Computed values

Calculations on hexagonal Ba(NO₂)₂·H₂O (space group P6₅) with HSE yield a calculated smallest direct band-gap energy E_g,dir of 4.36 eV and a calculated band gap with SOC of 4.35 eV.